First-principles data

an adlayer of atomic H on Si-terminated HfSi(210) (axes b < c < a), 1.07 nm² cell by optB88-vdW//rev-vdW-DF2 (remark: not checked against measurements) → E_form per adsorbate (mean, 0.9 nm⁻², H₂(g) reference) -0.21 eV, E_form per adsorbate (mean, 3.7 nm⁻², H₂(g) reference) -0.21 eV, E_form per adsorbate (mean, 5.6 nm⁻², H₂(g) reference) -0.21 eV, E_form per adsorbate (mean, 7.5 nm⁻², H₂(g) reference) -0.19 eV, E_form per adsorbate (mean, 13.1 nm⁻², H₂(g) reference) -0.15 eV, E_form per adsorbate (mean, 15.0 nm⁻², H₂(g) reference) -0.15 eV
clean (100) facet of the cubic polymorph of TaN (distorted structure), C atom (bonded to 2 C and O, and to Ta of the surface) of intact adsorbed hexafluoroacetylacetone (enol), at a coverage of 0.65/nm² by RPBE ΔSCF on r2SCAN+rVV10 geometries (remark: its lab check passed, but had no case like this; the thin slab distorts; the surface is metastable, as it has a lower form; the slab is probably too thin, so it may be 0.4 eV off) → C 1s binding energy (referenced to the Fermi level, calibrated to one measured line) 286.29 eV
reaction 3 MoO2Cl2(g) → Mo(s) + 2 MoOCl3(g) + 2 O2(g) by ωB97M-V with measured sublimation enthalpies (remark: this method missed its lab check) → ΔHr at 298 K 8.11 eV
Ar–Ta pair (neutral atoms, isolated), spin-polarized (unrestricted), lowest state found by scalar-relativistic LDA (remark: unlike r2SCAN's) → twice the total spin projection (2S_z) at 0.6 Å 1, twice the total spin projection (2S_z) at 0.8 Å 1, twice the total spin projection (2S_z) at 2.2 Å 3
gaseous SiCl3(NSi2H6), name: trichloro(disilylamino)silane by ωB97X-D3(BJ) → center-to-ligand Si-Cl separation 2.032 Å, center-to-ligand Si-N separation 1.686 Å, smallest Cl-Si-Cl angle (at the central atom) 107 degrees, largest Cl-Si-Cl angle (at the central atom) 109 degrees, smallest Cl-Si-N angle (at the central atom) 109 degrees, largest Cl-Si-N angle (at the central atom) 112 degrees
formation of Mo(NH₂)F₆* and H* from Mo(NH₃)F₆* on the Mo/N-terminated β-Mo₂N(001) slab by optB88-vdW//rev-vdW-DF2 (remark: this method puts whole depositions too far uphill) → reaction energy with each species adsorbed separately 0.28 eV
the reactant complex of the gas-phase oxidative addition RhCl(PF3)2 + SiH2Cl2 → RhH(SiHCl2)Cl(PF3)2, singlet by ωB97M-V//ωB97X-D3(BJ) (remark: not checked against measurements) → H − H(separated reactants) at 298 K -75.5 kJ/mol
a Ge dangling bond (backed by three O) with P in place of the Ge near the interface of nitrided GeO2 on Ge(001), 5.1 Å into the amorphous GeO2 from interface 1 by r2SCAN (remark: one site in one model; the defect moves or rebonds away from this site; not checked against measurements) → passivation reaction energy (negative if exothermic) exchanging atoms with black P and Ge (Fermi level at mid-gap of Ge) -1.61 eV